Simulation summary

We ran DFT (r2SCAN) on Ca₂CeThN₄ (space group P2/m, No. 10) and found that its per-atom electron population of the occupied Ce(5d) states is 1.8, its mean energy of the filled cerium 5d states measured from the valence band edge is -1.87 eV, its per-atom electron population of the occupied Ce(4f) states is 0.9, its mean energy of the filled cerium 4f states measured from the valence band edge is -0.83 eV, its per-atom electron population of the occupied Th(6d) states is 1.9 and its mean energy of the filled thorium 6d states measured from the valence band edge is -1.92 eV.
When Ba₂AlF₇ (space group C2/c, No. 15) is calculated with DFT (r2SCAN), the per-atom electron population of the occupied Ba(5p) states is 5.9, the mean energy of the filled barium 5p states measured from the valence band edge is -8.45 eV, the per-atom electron population of the occupied Al(3p) states is 0.5, the mean energy of the filled aluminum 3p states measured from the valence band edge is -2.99 eV, the per-atom electron population of the occupied F(2p) states is 5.8 and the mean energy of the filled fluorine 2p states measured from the valence band edge is -1.49 eV.